[r²SCAN+rVV10 with HSE06 band edges] R3m GeTe(11-20) on P-3m1 BaMg2As2(10-11) (remark: this method missed its lab check): barrier height for holes going from GeTe to BaMg2As2 = 0.53 eV
[r²SCAN+rVV10 with dielectric-dependent hybrid r²SCAN band edges] BeTe(100) [F-43m] deposited on ZnSnAs2(100) [I-42d], fit 3 (remark: not checked against measurements): barrier height for holes going from BeTe to ZnSnAs2 = -0.34 eV, barrier height for electrons going from ZnSnAs2 to BeTe = 1.76 eV
[r²SCAN+rVV10 with HSE06 band edges] PbCl2(001) [Pnma] deposited on Bi2Te3(0001) [R-3m]: barrier height for holes going from PbCl2 to Bi2Te3 = -1.88 eV, barrier height for electrons going from Bi2Te3 to PbCl2 = 2.18 eV
[r²SCAN+rVV10 with HSE06 band edges] P42/mnm TiO2(110) on R-3m CuInO2(01-12): barrier height for holes going from TiO2 to CuInO2 = -2.02 eV, barrier height for electrons going from CuInO2 to TiO2 = -0.33 eV
[r²SCAN+rVV10 with HSE06 band edges] AlInN2(100) [Pmc21] [wurtzite (11-20)] deposited on ZnSb(100) [Pbca]: barrier height for holes going from AlInN2 to ZnSb = -2.22 eV, barrier height for electrons going from ZnSb to AlInN2 = -0.28 eV
[r²SCAN+rVV10 with HSE06 band edges] P4/nmm Bi2OS2(001) on R-3m RbHoSe2(11-20) (remark: 4f levels left out): barrier height for holes going from Bi2OS2 to RbHoSe2 = -0.17 eV, barrier height for electrons going from RbHoSe2 to Bi2OS2 = -2.07 eV
[r²SCAN+rVV10] CuBr(110) [F-43m] deposited on CuInS2(110) [I-42d] (remark: this method missed its lab check): barrier height for holes going from CuBr to CuInS2 = -0.22 eV, barrier height for electrons going from CuInS2 to CuBr = 0.30 eV
[r²SCAN+rVV10] InSb(100) [F-43m] deposited on ZnSnSb2(100) [I-42d], fit 3 (remark: not checked against measurements): barrier height for holes going from InSb to ZnSnSb2 = -0.14 eV, barrier height for electrons going from ZnSnSb2 to InSb = -0.31 eV
[r²SCAN+rVV10 with HSE06 band edges] NaRhO2(0001) [R-3m] deposited on 4H SiC(0001)A: barrier height for holes going from NaRhO2 to SiC = 1.07 eV, barrier height for electrons going from SiC to NaRhO2 = 1.17 eV
[r²SCAN+rVV10 with HSE06 band edges] CdSiAs2(101) [I-42d] deposited on AgGaS2(101) [I-42d] (remark: this method missed its lab check): barrier height for holes going from CdSiAs2 to AgGaS2 = 0.40 eV, barrier height for electrons going from AgGaS2 to CdSiAs2 = -0.42 eV
[r²SCAN+rVV10 with HSE06 band edges] CdS(11-20) [P63mc] deposited on SiO2(110) [I-42d] (remark: this method missed its lab check): barrier height for holes going from CdS to SiO2 = 3.47 eV, barrier height for electrons going from SiO2 to CdS = -2.17 eV
[r²SCAN+rVV10] P-4m2 InGaAs2(001) [zincblende (100)] on I-42d ZnSnP2(100), fit 2 (remark: not checked against measurements): barrier height for holes going from InGaAs2 to ZnSnP2 = 0.28 eV, barrier height for electrons going from ZnSnP2 to InGaAs2 = -0.78 eV
[r²SCAN+rVV10 with HSE06 band edges] Fd-3m ZnGa2O4(100) on I-4 Cu2ZnGeTe4(001): barrier height for holes going from ZnGa2O4 to Cu2ZnGeTe4 = -3.27 eV, barrier height for electrons going from Cu2ZnGeTe4 to ZnGa2O4 = 0.82 eV
[r²SCAN+rVV10 with HSE06 band edges] Pbca ZnSb(010) on P4/nmm BaZrN2(001): barrier height for holes going from ZnSb to BaZrN2 = -0.12 eV, barrier height for electrons going from BaZrN2 to ZnSb = -1.53 eV
[r²SCAN+rVV10 with HSE06 band edges] ZnAs(010) [Pbca] deposited on MgF2(100) [P42/mnm]: barrier height for holes going from ZnAs to MgF2 = 6.47 eV, barrier height for electrons going from MgF2 to ZnAs = -2.25 eV
[r²SCAN+rVV10 with HSE06 band edges] BaTiO3(100) [Amm2] deposited on Ca4Al6O13(100) [I-43m]: barrier height for holes going from BaTiO3 to Ca4Al6O13 = 0.28 eV, barrier height for electrons going from Ca4Al6O13 to BaTiO3 = -1.80 eV
[r²SCAN+rVV10 with HSE06 band edges] BP(100) [F-43m] deposited on AlO2H(100) [Pnma]: barrier height for holes going from BP to AlO2H = 4.62 eV, barrier height for electrons going from AlO2H to BP = -1.28 eV
[r²SCAN+rVV10 with HSE06 band edges] BAs(110) [F-43m] deposited on BaMg2Bi2(0001) [P-3m1] (remark: this method missed its lab check): barrier height for holes going from BAs to BaMg2Bi2 = -0.61 eV
[r²SCAN+rVV10 with HSE06 band edges] BaSrTi2O6(110) [I4mm] [perovskite (100)] deposited on Rb2Se3(010) [Cmc21]: barrier height for holes going from BaSrTi2O6 to Rb2Se3 = -1.71 eV, barrier height for electrons going from Rb2Se3 to BaSrTi2O6 = 0.05 eV
[r²SCAN+rVV10 with HSE06 band edges] KO(111) [Cmce] deposited on SiO2(10-10) [P3221]: barrier height for holes going from KO to SiO2 = 6.15 eV, barrier height for electrons going from SiO2 to KO = 2.50 eV
[r²SCAN+rVV10 with HSE06 band edges] YF3(010) [Pnma] deposited on C(110) [Fd-3m]: barrier height for holes going from YF3 to C = -4.21 eV, barrier height for electrons going from C to YF3 = 0.79 eV
[r²SCAN+rVV10 with HSE06 band edges] InP(100) [F-43m] deposited on MgGeAs2(001) [I-42d] (remark: not checked against measurements): barrier height for holes going from InP to MgGeAs2 = -0.20 eV
[r²SCAN+rVV10 with HSE06 band edges] CdTe(100) [F-43m] deposited on PbS(100) [Fm-3m] (remark: this method missed its lab check): barrier height for holes going from CdTe to PbS = -0.08 eV, barrier height for electrons going from PbS to CdTe = 0.91 eV
[r²SCAN+rVV10 with HSE06 band edges] P4/nmm Bi2OS2(001) on I-4 Cu2ZnGeTe4(001): barrier height for holes going from Bi2OS2 to Cu2ZnGeTe4 = -0.41 eV, barrier height for electrons going from Cu2ZnGeTe4 to Bi2OS2 = -0.07 eV